* amorphous indium gallium zinc oxide with an atomic ratio of In:Ga:Zn = 5:1:6, In atom (with a share of the trapped electrons; neighbours O at 2.08, 2.16 and 2.55 Å; nearest metal Zn at 2.50 Å; 3.32 Å from the defect) at an O vacancy holding one H (charge -1; as H on metal; the missing O was bonded to 3 In and 1 Zn; nearest metals Zn at 1.7 Å, In at 1.9 Å, In at 2.7 Å, Zn at 3.1 Å and In at 3.2 Å): DFT-r2SCAN (remark: such values missed their lab check, which had only other elements; a learned potential made the glass; metals trap two of the electrons, and in HSE06 such forms are almost never as stable as charge +1) indium-115 quadrupolar coupling C_Q -561 MHz, quadrupolar asymmetry 0.59
* alpha-arsenic tritelluride, vanadium dopant on an As site, 4i site, CN = 6 (Te), mean d = 2.87 Å: r²SCAN+rVV10 Q_Bader(V), q = 0 1.17 e, Q_Bader(V), q = -1 1.07 e
* amorphous In-Ga-Zn oxide (In:Ga:Zn = 1:3:6), O atom (bonded to 1 In, 1 Ga and 1 Zn; 3.14 Å from the defect) at an O vacancy holding one H (charge +1; as H on metal; the missing O was bonded to 1 In, 1 Ga and 2 Zn; nearest metals Zn at 1.9 Å, Zn at 2.0 Å, Ga at 2.4 Å, In at 2.4 Å and Zn at 2.9 Å): HSE06 on r²SCAN geometries (remark: such values missed their lab check; a learned potential made the glass) electric quadrupole coupling constant C_Q of the O-17 nucleus 3.56 MHz
* In₂O₃ with an amorphous structure, In atom (bonded to 5 O; 2.72 Å from the defect) at interstitial H (charge -1; as a hydroxyl; nearest metals In at 2.6 Å, In at 2.7 Å, In at 2.7 Å, In at 2.8 Å and In at 2.9 Å): HSE06 on r²SCAN geometries (remark: such values missed their lab check, which had only other elements; a learned potential made the glass; it may ionize in a larger cell; metals trap two of the electrons, and in HSE06 such forms are almost never as stable as charge +1; includes a lasting rearrangement of the glass) indium-115 quadrupolar coupling C_Q -205 MHz
* copper in Fm-3m, Br–vacancy complex: PBEsol on rescaled r²SCAN geometries (remark: not checked against measurements; the small cell strains the interstitial, raising its energy) log₁₀(N_vac/N_host) for a trapped Br fraction of 0.5 at T = 100 °C -62.6, log₁₀(N_vac/N_host) for a trapped Br fraction of 0.5 at T = 400 °C -34.3, log₁₀(N_vac/N_host) for a trapped Br fraction of 0.5 at T = 800 °C -21.2
* zirconium carbide in Fm-3m, Fe diffusion via vacancies, substitutional on the Zr site, paired with V_Zr: RPBE on r²SCAN geometries μ(Fe) in the lowest-energy state 1.59 μ_B
* clean (010) face of beta-Ga₂O₃, etch step *GaF + HF(g) → *GaF-F + H (on 1 O), where F is shared with Ga (HF splitting its H-F bond; once the site has reacted with 1 HF), 1.37 nm² supercell: r²SCAN+rVV10 (remark: a surface atom is also pulled from its site; the surface is metastable, as it has a lower form) change in surface-normal dipole per cell with products adsorbed vs. the pre-reaction surface (outward positive) 0.18 e Å
* interstitial H atom close to the interface between SiO₂ and 4H-SiC(11-20), amorphous SiO₂ layer, 0.1 Å away from interface 1, bonded to 1 carbon when the charge is +1 and to 2 silicon when it is -1: TASK (remark: one site in one model; its depth differs with its charge; the same calculation in HSE06 missed its lab check) thermodynamic transition level ε(0/-1) relative to the 4H-SiC valence band maximum 2.14 eV
* bilayer of GaSe-type Ga2SSe (Se-Ga-Ga-S from the bottom) on ZrS2 with its upper layer shifted 7/12 of the cell's long diagonal from AbC CbbC stacking, site letters ordered from the bottom, upper-case letters for anions, strained to a shared in-plane lattice, AbC AccA configuration at 1/3: r²SCAN+rVV10 (remark: not checked against measurements) energy relative to AbC AccA stacking 18.64 meV per unit cell, vertical separation between the closest atomic planes of neighboring layers 3.264 angstrom, electrostatic potential difference (vacuum above minus vacuum below) -184.5 mV
* baddeleyite (zirconium dioxide), Ge_{Zr}-La_{Zr} complex, ground-state configuration in each charge state: DFT-r2SCAN (remark: the pair may not be bound; not checked against measurements) relaxation volume in charge state -3 with the Fermi level at the valence band maximum 30.4 Å³, relaxation volume at charge -3, Fermi level at the bottom of the conduction band 30.0 Å³, strain derivative of the defect formation energy, dE_f/dε, for biaxial tension in the (001) plane, q = -3, E_F at the VBM -334 meV/%, strain derivative of the defect formation energy under uniaxial tension along [100], charge state -3, Fermi level at the VBM -263 meV/%
* GaN(10-10) slab with each top Ga terminated by a single NH₂ and each top N by a single H, Ga atom (in CH5GaN; bonded to N and C, and to 2 N of the surface) of the adsorbed product of the step N-GaMe2* + NH3 → N-GaMe(NH2)* + CH4 (earlier: GaMe3 binds at N-H and loses Me as CH4), adsorbate coverage of 1.01 per nm²: r²SCAN on r²SCAN+rVV10 geometries (remark: the product may have lower forms) Bader atomic charge q(Ga) in the electronic ground state 1.53 e, net Bader charge of the core-ionized gallium atom, core-hole charge included 1.85 e, adsorbate's uptake of Bader electrons in response to core ionisation (overstates the charge transfer) 0.37
* monoclinic hafnia in P2₁/c, La_{Hf}-Lu_{Hf} complex, charge -1, spin 1/2, about C1 symmetry, nucleus: Hf with 7 O at 2.03 to 2.30 Å, 3.97 Å from the atom with the most spin: DFT-HSE06 (remark: this charge is never the stable one; the isotropic part lacks core polarization) smallest-magnitude principal value of the ¹⁷⁷Hf hyperfine tensor 3.45 MHz, intermediate-magnitude principal value of the ¹⁷⁷Hf hyperfine tensor 3.53 MHz, hafnium-177 hyperfine interaction tensor eigenvalue farthest from zero 12.9 MHz
* diffusion of the interstitial N along the coincidence interface of tetragonal WSi2(110) with Ti-terminated TiN(111), matched at 4:9 surface cells, rotated by 0.2°, TiN strained by 1.2% and 0.4%: RPBE (remark: the same calculation in r2SCAN missed its lab check; an idealized interface) defect formation energy at the boundary minus that of the same defect in bulk WSi₂ -3.39 eV
* the reaction CH2C(O)CCHCHC* → CHC(O)CCHCHC* + H* on Pt(111): rev-vdW-DF2 (remark: not checked against measurements) reaction energy with each species adsorbed separately -0.06 eV
* Hf₀.₅Zr₀.₅O₂ (polar orthorhombic, No. 29) doped with Mg and Ta on 3.12% and 6.25% of the cation sites respectively, zero pressure, one Zr₁₅Hf₁₄Ta₂MgO₆₄ SQS: DFT (LDA) (remark: not checked against measurements) unit-cell edge length a 5.189 angstrom, cell parameter b 4.982 angstrom, unit-cell edge c 5.005 angstrom
* a-InZnO (In:Zn = 1:3), O atom (bonded to 1 In and 3 Zn; 2.95 Å from the defect) at interstitial H (charge -1; as a hydroxyl; nearest metals Zn at 2.3 Å, Zn at 2.4 Å, Zn at 2.4 Å, In at 2.7 Å and Zn at 2.8 Å): DFT-r2SCAN (remark: not checked against measurements; a learned potential made the glass; it may ionize in a larger cell; metals trap two of the electrons, and in HSE06 such forms are almost never as stable as charge +1; includes a lasting rearrangement of the glass; without the cell's charged background, about 0.2 eV higher per unit of positive charge; with the core hole its sign may differ) O 1s binding energy shift without final-state effects, relative to the O average in the defect-free film -0.01 eV, initial-state ΔBE(O 1s) vs. the same atom without the defect 0.18 eV
* product-side complex along the gas-phase abstraction path from TiCl₄ + GeH₃ to TiCl₃ + GeH₃Cl, spin-1/2 state: r²SCAN-D4//ωB97X-D3(BJ) (remark: not checked against measurements) ΔH_298 with respect to the isolated reactants -45.9 kJ mol⁻¹
* pristine W(110), surface W atom (bonded to 10 W, and to Co of the adsorbate; level with the adsorbate-free surface's top heavy atom; one of 3 alike) beside the adsorbed product of the step Co(C5H5)(CO)* → Co(C5H5)* + CO* (earlier: CoCp(CO)2 dissociates at its bond to CO), adsorbate coverage of 0.88 per nm²: r²SCAN on r²SCAN+rVV10 geometries (remark: the product may have lower forms) Bader atomic charge q(W) in the electronic ground state 0.10 e, net Bader charge of the core-ionized tungsten atom, core-hole charge included -0.50 e, max–min spread in initial-state W 4f7/2 chemical shifts among like atoms 0.07 eV
* purple plague in Fm-3m, point defect Y_{Au}: PBEsol on r²SCAN geometries (remark: not checked against measurements) defect formation energy of dissolved Y, chemical potentials fixed by bulk Y and bulk Au 3.02 eV
* gas-phase dissociative ionization e⁻ + MgCpPh → MgCp⁺ + Ph + 2 e⁻: ωB97M-V//ωB97X-D3(BJ) (remark: not checked against measurements) 0 K thermochemical threshold energy 9.71 eV
* nickel monosilicide in Pnma, point defect Pᵢ, preferred site: substitutional P_Si with a Si_Ni antisite and an off-lattice Ni, nearest neighbours of P: 5 Ni, 2 Si: DFT-r2SCAN q_Bader(P) -0.69 e, P Bader volume 14.9 Å³
* a shorted capacitor of polar (Pca21) Hf0.5Zr0.5O2 (001) between W(110) electrodes, 8 cation planes thick, ordered alloy, bcc W strained to fit the film, abrupt single-domain model, polarization counted from cubic fluorite, with Ti in place of the metal of the electrode's first plane at its top interface, polarized toward the top interface, at the interface that the polarization points toward: r²SCAN+rVV10 (remark: not checked against measurements; the film reconstructed here) 2D density of O(film)···Ti(electrode) close contacts 22.7 per nm², minimum distance between O in the film and Ti in the electrode 1.94 angstrom, interatomic distance averaged over O(film)···Ti(electrode) contacts 2.15 angstrom, 2D density of Zr(film)···Ti(electrode) close contacts 16.4 per nm², minimum distance between Zr in the film and Ti in the electrode 2.77 angstrom, interatomic distance averaged over Zr(film)···Ti(electrode) contacts 3.35 angstrom
* CH₃CH(CH₃)N* → CH₃C(CH₃)N* + H* on θ-CuAl₂(101) (Al/Cu-terminated): RPBE//rev-vdW-DF2 (remark: not checked against measurements) reaction energy with each species adsorbed separately 0.33 eV
* a-SiO₂ (1 OH per 6 Si, Si₃₆O₇₅H₆ supercell), one Cl2 molecule, at one cell's bottleneck, in a ring of 10 Si and 10 O atoms, centred 1.65 Å from the nearest atom of the undisturbed glass, closest contact Cl to H 2.58 Å: transition-state theory on r²SCAN+rVV10 (remark: not checked against measurements; the glass is a bond-switching model; uncertain by an order of magnitude or more; a real film may be far more permeable) common logarithm of that cell's permeation coefficient in mol/(m s Pa) for a dilute gas at 200 °C -28.7, common logarithm of that cell's permeation coefficient in mol/(m s Pa) for a dilute gas at 400 °C -24.7